Calculated properties

[rev-vdW-DF2] LaZr7Si4 (space group Imma), far pair (remark: doubtful: it includes the strain energy of another functional's geometry): interaction energy of the pair (negative for attraction) = -0.138 eV
[DFT (r2SCAN)] As7Ge4SiZn4 (space group P1), middle dopant–dopant configuration: interaction energy of the pair (negative for attraction) = 0.026 eV
[SCAN+rVV10] As14Be2Te19 (space group P1), well-separated dopants (remark: doubtful: it includes the strain energy of another functional's geometry): interaction energy of the pair (negative for attraction) = -2.458 eV
[MACE-MPA-0 (machine-learned potential)] In7RuSb8 (space group Fmm2), closely spaced dopants: interaction energy of the pair (negative for attraction) = 0.134 eV